We ran PBEsol (partly with r²SCAN force constants) + T-matrix and Boltzmann transport on La on Ga's site in β-Ga2O3 (C2/m) (octahedral Ga site, neutral, 1e20 defects/cm³) (remark: the same calculation in r2SCAN missed its lab check; the longest shear waves are probably too slow) and found that its average mass-only phonon-defect scattering rate at 1 THz is 0.10 ns⁻¹.
We ran PBEsol (partly with r²SCAN force constants) + T-matrix and Boltzmann transport on substitutional chlorine ($\mathrm{Cl_{C}}$) in C (Fd$\bar{3}$m) (charge state +2, 1 unpaired electron, free-carrier scattering neglected, defect concentration 1 × 10²⁰ cm⁻³) (remark: the same calculation in r2SCAN missed its lab check on dopants that give free carriers; leaves out scattering by the defect's spin or reorientation; from a small supercell, whose images affect the defect strongly; the force constants are rough) and found that its average mass-only phonon-defect scattering rate at 4 THz is 0.19 ns⁻¹, its average mass-only phonon-defect scattering rate at 6 THz is 1.2 ns⁻¹, its average mass-only phonon-defect scattering rate at 8 THz is 5.5 ns⁻¹, its average mass-only phonon-defect scattering rate at 12 THz is 94 ns⁻¹, its average mass-only phonon-defect scattering rate at 16 THz is 120 ns⁻¹ and its average mass-only phonon-defect scattering rate at 24 THz is 67 ns⁻¹.
When O on P's site in zinc-blende AlP (F-43m) (charge -1, O relaxed off the site, no free-carrier scattering, 1e20 defects/cm³) is calculated with r²SCAN + T-matrix and Boltzmann transport (remark: this method missed its lab check on dopants that give free carriers), the average mass-only phonon-defect scattering rate at 1 THz is 0.010 ns⁻¹, the average mass-only phonon-defect scattering rate at 1.5 THz is 0.053 ns⁻¹, the average mass-only phonon-defect scattering rate at 2 THz is 0.18 ns⁻¹, the average mass-only phonon-defect scattering rate at 3 THz is 1.2 ns⁻¹, the average mass-only phonon-defect scattering rate at 4 THz is 5.7 ns⁻¹ and the average mass-only phonon-defect scattering rate at 6 THz is 15 ns⁻¹.
We ran HSE06 (partly with r²SCAN force constants) + T-matrix and Boltzmann transport on a zirconium dopant on a gallium site ($\mathrm{Zr_{Ga}}$) in cubic GaAs (1×10²⁰ cm⁻³ of defects in the +1 charge state, neglecting phonon-carrier scattering) (remark: the same calculation in r2SCAN missed its lab check on dopants that give free carriers; from a small supercell, whose images affect the defect strongly) and found that its average mass-only phonon-defect scattering rate at 0.5 THz is 0.0010 ns⁻¹, its average mass-only phonon-defect scattering rate at 1 THz is 0.021 ns⁻¹, its average mass-only phonon-defect scattering rate at 1.5 THz is 0.18 ns⁻¹, its average mass-only phonon-defect scattering rate at 2 THz is 1.8 ns⁻¹, its average mass-only phonon-defect scattering rate at 3 THz is 3.1 ns⁻¹ and its average mass-only phonon-defect scattering rate at 4 THz is 0.51 ns⁻¹.
When a tin dopant on an indium site ($\mathrm{Sn_{In}}$) in zinc-blende InAs (F$\bar{4}$3m) (1×10²⁰ cm⁻³ of defects in the +1 charge state, neglecting phonon-carrier scattering) is calculated with r²SCAN + T-matrix and Boltzmann transport (remark: this method missed its lab check on dopants that give free carriers; the host's gap nearly or wholly closes in this functional), the average mass-only phonon-defect scattering rate at 0.5 THz is 7.6e-05 ns⁻¹, the average mass-only phonon-defect scattering rate at 1 THz is 0.0024 ns⁻¹, the average mass-only phonon-defect scattering rate at 1.5 THz is 0.055 ns⁻¹ and the average mass-only phonon-defect scattering rate at 2 THz is 0.054 ns⁻¹.
When an antimony dopant on a phosphorus site ($\mathrm{Sb_{P}}$) in cubic BP (charge q = 0, n$_{def}$ = 1×10²⁰ cm⁻³) is calculated with PBEsol (partly with r²SCAN force constants) + T-matrix and Boltzmann transport (remark: the same calculation in r2SCAN missed its lab check), the average mass-only phonon-defect scattering rate at 1.5 THz is 0.39 ns⁻¹, the average mass-only phonon-defect scattering rate at 2 THz is 1.5 ns⁻¹, the average mass-only phonon-defect scattering rate at 3 THz is 14 ns⁻¹, the average mass-only phonon-defect scattering rate at 4 THz is 160 ns⁻¹, the average mass-only phonon-defect scattering rate at 6 THz is 120 ns⁻¹ and the average mass-only phonon-defect scattering rate at 8 THz is 72 ns⁻¹.
When Fe on Zn's site in ZnInGaO4 (R3m) (ordered model, charge +2, 4 unpaired electrons, no free-carrier scattering, 1e20 defects/cm³) is calculated with HSE06 (partly with r²SCAN force constants) + T-matrix and Boltzmann transport (remark: the same calculation in r2SCAN missed its lab check on dopants that give free carriers; leaves out scattering by the defect's spin or reorientation; the real, disordered material conducts heat much less well), the average mass-only phonon-defect scattering rate at 0.5 THz is 0.00010 ns⁻¹, the average mass-only phonon-defect scattering rate at 1 THz is 0.0017 ns⁻¹, the average mass-only phonon-defect scattering rate at 1.5 THz is 0.0094 ns⁻¹, the average mass-only phonon-defect scattering rate at 2 THz is 0.037 ns⁻¹, the average mass-only phonon-defect scattering rate at 3 THz is 0.49 ns⁻¹ and the average mass-only phonon-defect scattering rate at 4 THz is 2.2 ns⁻¹.
When a carbon dopant on a gallium site ($\mathrm{C_{Ga}}$) in zinc-blende GaSb (1×10²⁰ cm⁻³ of defects in the +1 charge state, neglecting phonon-carrier scattering) is calculated with r²SCAN + T-matrix and Boltzmann transport (remark: this method missed its lab check on dopants that give free carriers), the average mass-only phonon-defect scattering rate at 0.5 THz is 0.013 ns⁻¹, the average mass-only phonon-defect scattering rate at 1 THz is 0.25 ns⁻¹, the average mass-only phonon-defect scattering rate at 1.5 THz is 2.9 ns⁻¹, the average mass-only phonon-defect scattering rate at 2 THz is 15 ns⁻¹ and the average mass-only phonon-defect scattering rate at 3 THz is 2.9 ns⁻¹.
When a germanium dopant on a beryllium site ($\mathrm{Ge_{Be}}$) in wurtzite BeO (charge q = 0, n$_{def}$ = 1×10²⁰ cm⁻³) is calculated with HSE06 (partly with r²SCAN force constants) + T-matrix and Boltzmann transport (remark: the same calculation in r2SCAN missed its lab check), the average mass-only phonon-defect scattering rate at 3 THz is 4.1 ns⁻¹, the average mass-only phonon-defect scattering rate at 4 THz is 24 ns⁻¹, the average mass-only phonon-defect scattering rate at 6 THz is 390 ns⁻¹, the average mass-only phonon-defect scattering rate at 8 THz is 100 ns⁻¹, the average mass-only phonon-defect scattering rate at 12 THz is 51 ns⁻¹ and the average mass-only phonon-defect scattering rate at 16 THz is 73 ns⁻¹.
When a germanium dopant on an aluminum site ($\mathrm{Ge_{Al}}$) in alpha-Al$_{2}$O$_{3}$ (off-centre Ge configuration, q = -3, n$_{def}$ = 1 × 10^20 cm^-3, phonon–electron scattering omitted) is calculated with HSE06 (partly with r²SCAN force constants) + T-matrix and Boltzmann transport (remark: the same calculation in r2SCAN missed its lab check on dopants that give free carriers), the average mass-only phonon-defect scattering rate at 2 THz is 0.25 ns⁻¹, the average mass-only phonon-defect scattering rate at 3 THz is 1.7 ns⁻¹, the average mass-only phonon-defect scattering rate at 4 THz is 8.5 ns⁻¹, the average mass-only phonon-defect scattering rate at 6 THz is 140 ns⁻¹, the average mass-only phonon-defect scattering rate at 8 THz is 84 ns⁻¹ and the average mass-only phonon-defect scattering rate at 12 THz is 38 ns⁻¹.
When a vanadium dopant on a hafnium site in monoclinic HfO$_{2}$ (1×10²⁰ cm⁻³ of defects in the +1 charge state, neglecting phonon-carrier scattering) is calculated with HSE06 (partly with r²SCAN force constants) + T-matrix and Boltzmann transport (remark: the same calculation in r2SCAN missed its lab check on dopants that give free carriers; the host's anharmonic force constants fit less well than usual), the average mass-only phonon-defect scattering rate at 1.5 THz is 0.52 ns⁻¹, the average mass-only phonon-defect scattering rate at 2 THz is 1.7 ns⁻¹, the average mass-only phonon-defect scattering rate at 3 THz is 10 ns⁻¹, the average mass-only phonon-defect scattering rate at 4 THz is 34 ns⁻¹, the average mass-only phonon-defect scattering rate at 6 THz is 48 ns⁻¹ and the average mass-only phonon-defect scattering rate at 8 THz is 28 ns⁻¹.
We ran r²SCAN + T-matrix and Boltzmann transport on C on B's site in BN (F-43m) (charge -1, C relaxed off the site, no free-carrier scattering, 1e20 defects/cm³) (remark: this method missed its lab check on dopants that give free carriers) and found that its average mass-only phonon-defect scattering rate at 3 THz is 0.00020 ns⁻¹, its average mass-only phonon-defect scattering rate at 4 THz is 0.00067 ns⁻¹, its average mass-only phonon-defect scattering rate at 6 THz is 0.0036 ns⁻¹, its average mass-only phonon-defect scattering rate at 8 THz is 0.013 ns⁻¹, its average mass-only phonon-defect scattering rate at 12 THz is 0.090 ns⁻¹ and its average mass-only phonon-defect scattering rate at 16 THz is 0.48 ns⁻¹.
When As on N's site in wurtzite GaN (P63mc) (neutral, 1e20 defects/cm³) is calculated with PBEsol (partly with r²SCAN force constants) + T-matrix and Boltzmann transport (remark: the same calculation in r2SCAN missed its lab check), the average mass-only phonon-defect scattering rate at 1 THz is 0.038 ns⁻¹, the average mass-only phonon-defect scattering rate at 1.5 THz is 0.21 ns⁻¹, the average mass-only phonon-defect scattering rate at 2 THz is 0.72 ns⁻¹, the average mass-only phonon-defect scattering rate at 3 THz is 5.4 ns⁻¹, the average mass-only phonon-defect scattering rate at 4 THz is 27 ns⁻¹ and the average mass-only phonon-defect scattering rate at 6 THz is 11 ns⁻¹.
When Cu on Al's site in zinc-blende AlAs (F-43m) (charge -2, no free-carrier scattering, 1e20 defects/cm³) is calculated with PBEsol (partly with r²SCAN force constants) + T-matrix and Boltzmann transport (remark: the same calculation in r2SCAN missed its lab check on dopants that give free carriers), the average mass-only phonon-defect scattering rate at 0.5 THz is 0.0049 ns⁻¹, the average mass-only phonon-defect scattering rate at 1 THz is 0.098 ns⁻¹, the average mass-only phonon-defect scattering rate at 1.5 THz is 0.81 ns⁻¹, the average mass-only phonon-defect scattering rate at 2 THz is 7.0 ns⁻¹, the average mass-only phonon-defect scattering rate at 3 THz is 13 ns⁻¹ and the average mass-only phonon-defect scattering rate at 4 THz is 9.6 ns⁻¹.
When a germanium dopant on a silicon site ($\mathrm{Ge_{Si}}$) in 3C-SiC (charge q = 0, n$_{def}$ = 1×10²⁰ cm⁻³) is calculated with PBEsol (partly with r²SCAN force constants) + T-matrix and Boltzmann transport (remark: the same calculation in r2SCAN missed its lab check), the average mass-only phonon-defect scattering rate at 2 THz is 0.22 ns⁻¹, the average mass-only phonon-defect scattering rate at 3 THz is 1.5 ns⁻¹, the average mass-only phonon-defect scattering rate at 4 THz is 7.1 ns⁻¹, the average mass-only phonon-defect scattering rate at 6 THz is 140 ns⁻¹, the average mass-only phonon-defect scattering rate at 8 THz is 94 ns⁻¹ and the average mass-only phonon-defect scattering rate at 12 THz is 49 ns⁻¹.
We ran HSE06 (partly with r²SCAN force constants) + T-matrix and Boltzmann transport on a cerium dopant on an aluminum site ($\mathrm{Ce_{Al}}$) in w-AlN (1×10²⁰ cm⁻³ of defects in the +1 charge state, neglecting phonon-carrier scattering) (remark: the same calculation in r2SCAN missed its lab check on dopants that give free carriers) and found that its average mass-only phonon-defect scattering rate at 2 THz is 3.2 ns⁻¹, its average mass-only phonon-defect scattering rate at 3 THz is 35 ns⁻¹, its average mass-only phonon-defect scattering rate at 4 THz is 350 ns⁻¹, its average mass-only phonon-defect scattering rate at 6 THz is 110 ns⁻¹, its average mass-only phonon-defect scattering rate at 8 THz is 59 ns⁻¹ and its average mass-only phonon-defect scattering rate at 12 THz is 72 ns⁻¹.
We ran r²SCAN + T-matrix and Boltzmann transport on a germanium dopant on a zinc site ($\mathrm{Ge_{Zn}}$) in B4 ZnO (1×10²⁰ cm⁻³ of defects in the +2 charge state, neglecting phonon-carrier scattering) (remark: this method missed its lab check on dopants that give free carriers) and found that its average mass-only phonon-defect scattering rate at 1.5 THz is 0.013 ns⁻¹, its average mass-only phonon-defect scattering rate at 2 THz is 0.050 ns⁻¹, its average mass-only phonon-defect scattering rate at 3 THz is 0.72 ns⁻¹ and its average mass-only phonon-defect scattering rate at 4 THz is 0.88 ns⁻¹.
When Ga on In's site in bixbyite In2O3 (Ia-3) (S6-symmetric In site, neutral, 1e20 defects/cm³) is calculated with PBEsol (partly with r²SCAN force constants) + T-matrix and Boltzmann transport (remark: the same calculation in r2SCAN missed its lab check), the average mass-only phonon-defect scattering rate at 0.5 THz is 0.0026 ns⁻¹, the average mass-only phonon-defect scattering rate at 1 THz is 0.041 ns⁻¹, the average mass-only phonon-defect scattering rate at 1.5 THz is 0.21 ns⁻¹, the average mass-only phonon-defect scattering rate at 2 THz is 0.76 ns⁻¹, the average mass-only phonon-defect scattering rate at 3 THz is 8.2 ns⁻¹ and the average mass-only phonon-defect scattering rate at 4 THz is 16 ns⁻¹.
We ran PBEsol (partly with r²SCAN force constants) + T-matrix and Boltzmann transport on Sb on Ge's site in zinc-blende GeSi (F-43m) (ordered model, charge +1, no free-carrier scattering, 1e20 defects/cm³) (remark: the same calculation in r2SCAN missed its lab check on dopants that give free carriers; the real, disordered material conducts heat much less well) and found that its average mass-only phonon-defect scattering rate at 0.5 THz is 0.0057 ns⁻¹, its average mass-only phonon-defect scattering rate at 1 THz is 0.11 ns⁻¹, its average mass-only phonon-defect scattering rate at 1.5 THz is 0.87 ns⁻¹, its average mass-only phonon-defect scattering rate at 2 THz is 8.7 ns⁻¹, its average mass-only phonon-defect scattering rate at 3 THz is 22 ns⁻¹ and its average mass-only phonon-defect scattering rate at 4 THz is 17 ns⁻¹.
When substitutional boron ($\mathrm{B_{Ge}}$) in diamond-cubic Ge (Fd$\bar{3}$m) (1×10²⁰ cm⁻³ of defects in the -1 charge state, neglecting phonon-carrier scattering) is calculated with r²SCAN + T-matrix and Boltzmann transport (remark: this method missed its lab check on dopants that give free carriers), the average mass-only phonon-defect scattering rate at 0.5 THz is 0.0077 ns⁻¹, the average mass-only phonon-defect scattering rate at 1 THz is 0.12 ns⁻¹, the average mass-only phonon-defect scattering rate at 1.5 THz is 0.70 ns⁻¹, the average mass-only phonon-defect scattering rate at 2 THz is 4.1 ns⁻¹, the average mass-only phonon-defect scattering rate at 3 THz is 27 ns⁻¹ and the average mass-only phonon-defect scattering rate at 4 THz is 40 ns⁻¹.
We ran PBEsol (partly with r²SCAN force constants) + T-matrix and Boltzmann transport on substitutional beryllium ($\mathrm{Be_{Si}}$) in diamond cubic Si (Fd$\bar{3}$m) (1×10²⁰ cm⁻³ of defects in the -2 charge state, neglecting phonon-carrier scattering) (remark: the same calculation in r2SCAN missed its lab check on dopants that give free carriers) and found that its average mass-only phonon-defect scattering rate at 1 THz is 0.014 ns⁻¹, its average mass-only phonon-defect scattering rate at 1.5 THz is 0.075 ns⁻¹, its average mass-only phonon-defect scattering rate at 2 THz is 0.25 ns⁻¹, its average mass-only phonon-defect scattering rate at 3 THz is 2.3 ns⁻¹, its average mass-only phonon-defect scattering rate at 4 THz is 12 ns⁻¹ and its average mass-only phonon-defect scattering rate at 6 THz is 42 ns⁻¹.
We ran PBEsol (partly with r²SCAN force constants) + T-matrix and Boltzmann transport on a zinc dopant on a cadmium site ($\mathrm{Zn_{Cd}}$) in sphalerite-type CdTe (charge q = 0, n$_{def}$ = 1×10²⁰ cm⁻³) (remark: the same calculation in r2SCAN missed its lab check; a lower structure may have been missed; this charge state may not be the stable one) and found that its average mass-only phonon-defect scattering rate at 0.5 THz is 0.035 ns⁻¹, its average mass-only phonon-defect scattering rate at 1 THz is 2.8 ns⁻¹ and its average mass-only phonon-defect scattering rate at 1.5 THz is 13 ns⁻¹.
When a gallium dopant on a boron site ($\mathrm{Ga_{B}}$) in cubic BAs (charge q = 0, n$_{def}$ = 1×10²⁰ cm⁻³) is calculated with PBEsol (partly with r²SCAN force constants) + T-matrix and Boltzmann transport (remark: the same calculation in r2SCAN missed its lab check), the average mass-only phonon-defect scattering rate at 1.5 THz is 0.18 ns⁻¹, the average mass-only phonon-defect scattering rate at 2 THz is 0.66 ns⁻¹, the average mass-only phonon-defect scattering rate at 3 THz is 6.2 ns⁻¹, the average mass-only phonon-defect scattering rate at 4 THz is 41 ns⁻¹, the average mass-only phonon-defect scattering rate at 6 THz is 18 ns⁻¹ and the average mass-only phonon-defect scattering rate at 8 THz is 11 ns⁻¹.
When As on O's site in MgO (Fm-3m) (neutral, 1 unpaired electron, 1e20 defects/cm³) is calculated with HSE06 (partly with r²SCAN force constants) + T-matrix and Boltzmann transport (remark: the same calculation in r2SCAN missed its lab check; leaves out scattering by the defect's spin or reorientation), the average mass-only phonon-defect scattering rate at 2 THz is 0.63 ns⁻¹, the average mass-only phonon-defect scattering rate at 3 THz is 4.4 ns⁻¹, the average mass-only phonon-defect scattering rate at 4 THz is 24 ns⁻¹, the average mass-only phonon-defect scattering rate at 6 THz is 180 ns⁻¹, the average mass-only phonon-defect scattering rate at 8 THz is 32 ns⁻¹ and the average mass-only phonon-defect scattering rate at 12 THz is 19 ns⁻¹.
We ran PBEsol (partly with r²SCAN force constants) + T-matrix and Boltzmann transport on a gallium dopant on an aluminum site ($\mathrm{Ga_{Al}}$) in AlSb (F$\bar{4}$3m) (charge q = 0, n$_{def}$ = 1×10²⁰ cm⁻³) (remark: the same calculation in r2SCAN missed its lab check) and found that its average mass-only phonon-defect scattering rate at 0.5 THz is 0.011 ns⁻¹, its average mass-only phonon-defect scattering rate at 1 THz is 0.29 ns⁻¹, its average mass-only phonon-defect scattering rate at 1.5 THz is 5.6 ns⁻¹, its average mass-only phonon-defect scattering rate at 2 THz is 8.4 ns⁻¹ and its average mass-only phonon-defect scattering rate at 3 THz is 2.1 ns⁻¹.
We ran HSE06 (partly with r²SCAN force constants) + T-matrix and Boltzmann transport on a carbon dopant on a phosphorus site ($\mathrm{C_{P}}$) in zinc-blende GaP (1×10²⁰ cm⁻³ of defects in the -1 charge state, neglecting phonon-carrier scattering) (remark: the same calculation in r2SCAN missed its lab check on dopants that give free carriers) and found that its average mass-only phonon-defect scattering rate at 0.5 THz is 0.00064 ns⁻¹, its average mass-only phonon-defect scattering rate at 1 THz is 0.011 ns⁻¹, its average mass-only phonon-defect scattering rate at 1.5 THz is 0.060 ns⁻¹, its average mass-only phonon-defect scattering rate at 2 THz is 0.22 ns⁻¹ and its average mass-only phonon-defect scattering rate at 3 THz is 2.1 ns⁻¹.